Simulation summary

We ran r²SCAN+rVV10 on SiMe3(NHSiMe3) adsorbed on bare W(110) (coverage 0.88 per nm², reacted: split into Si2C5H16N (on W) and CH3 (on W), 1 Si-C bond opened) (remark: this method missed its lab check; other products may be lower) and found that its adsorption energy of the reacted state relative to the gas-phase molecule (negative if exothermic) is -2.49 eV.
We ran rev-vdW-DF2 on tBuCOOH adsorbed on bare TiN(100) (coverage 0.86 per nm², reacted: split into C5H9O2 (on Ti) and H (on Ti), 1 O-H bond opened) (remark: the same calculation in r2SCAN+rVV10 missed its lab check; other products may be lower) and found that its adsorption energy of the reacted state relative to the gas-phase molecule (negative if exothermic) is -2.10 eV.
When HfCl₄ adsorbate on a clean amorphous Al₂O₃ substrate (coverage 0.90 per nm², reacted: split into HfCl3 (on Al and O) and Cl (on Al), 1 Hf-Cl bond opened) is calculated with r²SCAN+rVV10 (remark: not checked against measurements; one small patch, and a learned potential made the glass; other products may be lower), the adsorption energy of the reacted state relative to the gas-phase molecule (negative if exothermic) is -3.25 eV.
When Cl2 adsorbed on Si(100)-(2×1), with one NH2 and one H on each dimer, and every NH2 on the same side of the row (coverage 0.85 per nm², reacted: split into Cl (on Si) and Cl (unbound), 1 Cl-Cl bond opened) is calculated with RPBE-D3//r²SCAN+rVV10 (remark: not checked against measurements; other products may be lower), the adsorption energy of the reacted state relative to the gas-phase molecule (negative if exothermic) is -3.59 eV.
We ran RPBE-D3//r²SCAN+rVV10 on ZnEt2 adsorbed on bare rutile TiO2(110) (coverage 0.87 per nm², reacted: split into ZnC2H5 (on O) and C2H5 (on Ti), 1 Zn-C bond opened) (remark: not checked against measurements; depends on the slab's thickness; other products may be lower) and found that its adsorption energy of the reacted state relative to the gas-phase molecule (negative if exothermic) is -1.11 eV.
We ran r²SCAN+rVV10 on SiH₄ adsorption on GaN(0001) covered by OH on 0.75 and H₂O on 0.25 of the top Ga atoms (coverage 0.95 per nm², reacted: split into SiOH4 (with OH from the surface, unbound) and H (on Ga), 1 Si-H bond opened) (remark: not checked against measurements; the slab has an unscreened polarization field; the surface is metastable, as it has a lower form; other products may be lower) and found that its adsorption energy of the reacted state relative to the gas-phase molecule (negative if exothermic) is -0.76 eV.
We ran r²SCAN+rVV10 on BF3 adsorbed on dried amorphous SiO2, with strained, exposed Si and 1.4 free OH per nm² (coverage 0.69 per nm², reacted: split into BF2 (on O) and F (on Si), 1 B-F bond opened) (remark: this method missed its lab check; one small patch, and a learned potential made the glass; the surface is metastable, as it has a lower form; other products may be lower) and found that its adsorption energy of the reacted state relative to the gas-phase molecule (negative if exothermic) is -3.40 eV.
We ran HSE06-D3//r²SCAN+rVV10 on Hf(NEtMe)4 adsorbed on β-Si3N4(0001) with 6.0 OH and 6.0 NH per nm² (coverage 0.67 per nm², reacted: HfC12H33N4 (with H from the surface, on O)) (remark: not checked against measurements; the surface is metastable, as it has a lower form; other products may be lower) and found that its adsorption energy of the reacted state relative to the gas-phase molecule (negative if exothermic) is -2.01 eV.
We ran RPBE on Rh(111) with adsorbed H₂O₂ and no other surface species or termination layer (coverage 1.01 per nm², reacted: split into O (on Rh) and OH2 (on Rh), 1 O-O and 1 O-H bonds opened and 1 O-H bond formed) (remark: the same calculation in r2SCAN+rVV10 missed its lab check; other products may be lower) and found that its adsorption energy of the reacted state relative to the gas-phase molecule (negative if exothermic) is -2.93 eV.
When ClF₃ adsorbed on hydroxylated monoclinic ZrO₂(1̄11) with 4.5 × 10¹⁴ bridging OH per cm² (coverage 0.75 per nm², reacted: split into FCl (on O) and 2 × F (on Zr), 2 Cl-F bonds opened) is calculated with r²SCAN+rVV10 (remark: not checked against measurements; other products may be lower), the adsorption energy of the reacted state relative to the gas-phase molecule (negative if exothermic) is -3.01 eV.
When iPrOH adsorbed on bare Ti(0001) (coverage 0.84 per nm², reacted: split into C3H7O (on Ti) and H (on Ti), 1 O-H bond opened) is calculated with r²SCAN+rVV10 (remark: this method missed its lab check; the slab's magnetism is unchecked; the slab's magnetism is probably much exaggerated; other products may be lower), the adsorption energy of the reacted state relative to the gas-phase molecule (negative if exothermic) is -3.87 eV.
When H₂O₂ adsorbed on the clean p(2×2) Si₀.₅Ge₀.₅(100) surface with buckled dimers (coverage 0.82 per nm², reacted: split into OH (on Ge and Si) and OH (on Si), 1 O-O bond opened) is calculated with HSE06-D3//r²SCAN+rVV10 (remark: the same calculation in r2SCAN+rVV10 missed its lab check; one random arrangement of the alloy; other products may be lower), the adsorption energy of the reacted state relative to the gas-phase molecule (negative if exothermic) is -6.02 eV.
When Ir(111) with adsorbed MoOCl₄ and no other surface species or termination layer (coverage 0.98 per nm², reacted: split into MoOCl3 (on Ir) and Cl (on Ir), 1 Mo-Cl bond opened) is calculated with r²SCAN+rVV10 (remark: this method missed its lab check; other products may be lower), the adsorption energy of the reacted state relative to the gas-phase molecule (negative if exothermic) is -3.80 eV.
When (2,4-dimethylpentadienyl)(ethylcyclopentadienyl)ruthenium adsorbed on bare Co(0001) (coverage 0.68 per nm², reacted: split into RuC14H19 (on Co) and H (on Co), 1 Ru-C and 1 C-H bonds opened) is calculated with rev-vdW-DF2 (remark: the same calculation in r2SCAN+rVV10 missed its lab check; other products may be lower), the adsorption energy of the reacted state relative to the gas-phase molecule (negative if exothermic) is -1.92 eV.
When acetylacetone (enol) adsorbed on hydroxylated hexagonal La2O3(0001), with 10.0 OH per nm² (coverage 0.83 per nm², reacted: split into C5H7O2 (on La) and H (on O), 1 O-H bond opened) is calculated with rev-vdW-DF2//r²SCAN+rVV10 (remark: not checked against measurements; one of several forms of this termination; the surface is metastable, as it has a lower form; other products may be lower), the adsorption energy of the reacted state relative to the gas-phase molecule (negative if exothermic) is -1.40 eV.
We ran RPBE on HCl adsorbed on bare β-Mo2N(001) (coverage 0.69 per nm², reacted: split into Cl (on Mo) and H (on Mo), 1 Cl-H bond opened) (remark: the same calculation in r2SCAN+rVV10 missed its lab check; the surface is metastable, as it has a lower form; other products may be lower) and found that its adsorption energy of the reacted state relative to the gas-phase molecule (negative if exothermic) is -1.87 eV.
We ran ωB97M-V//r²SCAN+rVV10 on HCOOH adsorbed on OH-terminated amorphous HfO₂ (6.7 OH nm⁻²) (coverage 0.84 per nm², reacted: split into CHO2 (on Hf) and H (on O), 1 O-H bond opened) (remark: not checked against measurements; one small patch, and a learned potential made the glass; other products may be lower) and found that its adsorption energy of the reacted state relative to the gas-phase molecule (negative if exothermic) is -1.37 eV.
When Si2Cl6 adsorbed on hydroxylated bixbyite Y2O3(111), with 3.1 bridging OH per nm² (coverage 0.52 per nm², reacted: split into Si2Cl5 (on O and Y) and Cl (on Y), 1 Si-Cl bond opened) is calculated with r²SCAN+rVV10 (remark: not checked against measurements; other products may be lower), the adsorption energy of the reacted state relative to the gas-phase molecule (negative if exothermic) is -5.23 eV.
We ran r²SCAN+rVV10 on Mo(110) with adsorbed H₂S and no other surface species or termination layer (coverage 0.89 per nm², reacted: split into S (on Mo) and 2 × H (on Mo), 2 S-H bonds opened) (remark: this method missed its lab check; other products may be lower) and found that its adsorption energy of the reacted state relative to the gas-phase molecule (negative if exothermic) is -4.90 eV.
We ran rev-vdW-DF2 on COS adsorbed on bare Ru(0001) (coverage 0.99 per nm², reacted: split into CO (on Ru) and S (on Ru), 1 S-C bond opened) (remark: the same calculation in r2SCAN+rVV10 missed its lab check; other products may be lower) and found that its adsorption energy of the reacted state relative to the gas-phase molecule (negative if exothermic) is -4.07 eV.
We ran r²SCAN+rVV10 on Pt(111) with adsorbed N₂O and no other surface species or termination layer (coverage 0.94 per nm², reacted: split into N2 (on Pt) and O (on Pt), 1 N-O bond opened) (remark: this method missed its lab check; other products may be lower) and found that its adsorption energy of the reacted state relative to the gas-phase molecule (negative if exothermic) is -1.66 eV.
When SiH₃(NiPr₂) on Ge(100)-(2×1) with each dimer atom capped by a single Cl (coverage 0.78 per nm², reacted: split into SiC6H16NCl (with Cl from the surface, unbound) and H (on Ge), 1 Si-H bond opened) is calculated with HSE06-D3//r²SCAN+rVV10 (remark: not checked against measurements; other products may be lower), the adsorption energy of the reacted state relative to the gas-phase molecule (negative if exothermic) is -1.07 eV.
We ran vdW-DF2 on (3-dimethylaminopropyl)dimethylindium adsorbed on bare Cu(111) (coverage 1.14 per nm², reacted: split into InC6H15N (on Cu) and CH3 (on Cu), 1 In-C and 1 In-N bonds opened) (remark: the same calculation in r2SCAN+rVV10 missed its lab check; other products may be lower) and found that its adsorption energy of the reacted state relative to the gas-phase molecule (negative if exothermic) is -0.64 eV.
When AlMe3 adsorbed on InP(100)-(2×2), ending in P dimers with one H each (coverage 0.72 per nm², reacted: split into AlC2H6 (on P) and CH3 (on P), 1 Al-C bond opened) is calculated with ωB97M-V//r²SCAN+rVV10 (remark: not checked against measurements; counts from the monomer, though the vapour can be largely dimers; other products may be lower), the adsorption energy of the reacted state relative to the gas-phase molecule (negative if exothermic) is -2.16 eV.
We ran HSE06-D3//r²SCAN+rVV10 on HCOOH adsorbed on the clean MgO(100) surface (coverage 0.71 per nm², reacted: split into CHO2 (on Mg) and H (on O), 1 O-H bond opened) (remark: other products may be lower) and found that its adsorption energy of the reacted state relative to the gas-phase molecule (negative if exothermic) is -1.67 eV.
When H₂S adsorbate on a clean wurtzite ZnO(101̄0) slab (coverage 0.75 per nm², reacted: split into SH (on Zn) and H (on O), 1 S-H bond opened) is calculated with r²SCAN+rVV10 (remark: not checked against measurements), the adsorption energy of the reacted state relative to the gas-phase molecule (negative if exothermic) is -1.97 eV.
We ran r²SCAN+rVV10 on (CH3)2AlCl adsorbed on unterminated Ta(110) (coverage 0.81 per nm², reacted: split into AlC2H5 (on Ta), H (on Ta) and Cl (on Ta), 1 Al-Cl and 1 C-H bonds opened) (remark: this method missed its lab check; counts from the monomer, though the vapour can be largely dimers; other products may be lower) and found that its adsorption energy of the reacted state relative to the gas-phase molecule (negative if exothermic) is -4.14 eV.
We ran r²SCAN+rVV10 on atomic N adsorbed on hydroxylated rutile SnO2(110), with 4.7 terminal OH and 4.7 bridging OH per nm² (coverage 0.78 per nm², reacted: NO (with O from the surface, on Sn)) (remark: not checked against measurements; depends on the slab's thickness; other products may be lower) and found that its adsorption energy of the reacted state relative to the gas-phase molecule (negative if exothermic) is -1.21 eV.
When SiCl₄ adsorption on AlN(0001) covered by NH₂ on 0.75 and NH₃ on 0.25 of the top Al atoms (coverage 1.00 per nm², reacted: split into SiNH2Cl3 (with NH2 from the surface, unbound) and Cl (on Al), 1 Si-Cl bond opened) is calculated with ωB97M-V//r²SCAN+rVV10 (remark: not checked against measurements; the slab has an unscreened polarization field; other products may be lower), the adsorption energy of the reacted state relative to the gas-phase molecule (negative if exothermic) is -1.48 eV.
When Si(OEt)4 adsorbed on bare amorphous InGaZnO4 (coverage 0.86 per nm², reacted: split into SiC6H15O3 (on O and Zn) and C2H5O (on Zn), 1 Si-O bond opened) is calculated with rev-vdW-DF2//r²SCAN+rVV10 (remark: not checked against measurements; one small patch, and a learned potential made the glass; other products may be lower), the adsorption energy of the reacted state relative to the gas-phase molecule (negative if exothermic) is -2.52 eV.
We ran ωB97M-V//r²SCAN+rVV10 on AlMe2Cl adsorbed on bare diamond(100), with symmetric dimers (2×1) (coverage 0.99 per nm², reacted: split into AlCH2Cl (on C), CH3 (on C) and H (on C), 1 Al-C and 1 C-H bonds opened) (remark: the same calculation in r2SCAN+rVV10 missed its lab check; counts from the monomer, though the vapour can be largely dimers; other products may be lower) and found that its adsorption energy of the reacted state relative to the gas-phase molecule (negative if exothermic) is -7.09 eV.
When HCOOH adsorbate on the unpassivated Ta-terminated θ-TaN(0001) surface (coverage 1.12 per nm², reacted: split into CH2O (on Ta) and O (on Ta), 1 C-O bond opened) is calculated with r²SCAN+rVV10 (remark: this method missed its lab check; the surface is metastable, as it has a lower form; other products may be lower), the adsorption energy of the reacted state relative to the gas-phase molecule (negative if exothermic) is -5.41 eV.